Computed values

Compound	Symmetry	System	Theory	Remark	Result
SrSiO3	Pna21	Ge substituting for Si, 1 in 8	LDA	-	calculated widest gap near the Fermi level 4.150 eV; calculated gap between filled and empty levels 4.150 eV
(001) Sc4O5 surface	#87	4.3 Å slab	HSE06	-	electron affinity 2.37 eV
Mg2Zn2SnSiO8	#12	-	r2SCAN	-	energy of mixing from MgZnSnO4 and MgZnSiO4 in the Imma structure 25.40 meV/atom
(110) RuCoGaGe surface	#216	6.2 Å slab	r2SCAN	-	mean distance to the nearest neighbour 2.481 Å; distance between the film's outermost nuclei 4.604 Å; shortest distance between two atoms 2.411 Å
rhombohedral potassium niobate	#160	point defect Se_O, 1 of 21 replaced	r2SCAN+D3(BJ)-ATM	-	substitution energy 5.01 eV
CsLi2BiBr6	#148	point defect Ge_Bi, 1 of 4 replaced	PET-OMat-S (machine-learned potential)	-	substitution energy 1.30 eV
Sc6In2N	#225	-	LDA	doubtful: it includes the strain energy of another functional's geometry	formation energy -0.91 eV/atom
(001) Ti2ZnN surface	#63	8.3 Å slab	PET-OMat-S (machine-learned potential)	-	surface energy 1.66 J/m2
(100) Cd2Zn3S4Se surface	#44	7.9 Å slab	HSE06	-	calculated smallest direct gap 2.871 eV
(10-10) RbKNaSb surface	#164	4.9 Å slab	MS1	doubtful: it includes the strain energy of another functional's geometry	surface energy 0.24 J/m2
(010) SrPt2In2 surface	#12	8.8 Å slab	BEEF-vdW	-	work function 3.94 eV
CsAuZnTe2	C2/m	Hg substituting for Zn, 1 in 6	SevenNet-0 (machine-learned potential)	-	substitution energy 0.57 eV
K2Pb2AsSb	#156	point defect Se_Sb, 1 of 4 replaced	PBEsol	-	calculated widest gap near the Fermi level 0.352 eV; calculated gap between filled and empty levels 0.000 eV
MgPb2Sn2Se5	#44	point defect V_Se^0 (next to 4 Pb and 2 Sn), 30-atom host supercell, chemical potentials taken from the elemental phases	HSE06	doubtful: it includes the strain energy of another functional's geometry	formation energy 2.19 eV
(100) barium chromate surface	#141	3.9 Å slab	PBEsol	-	surface energy 0.23 J/m2
iridium pernitride	#14	point defect Al_N (site 1 of 2), 1 of 24 replaced	HSE06	-	substitution energy 2.98 eV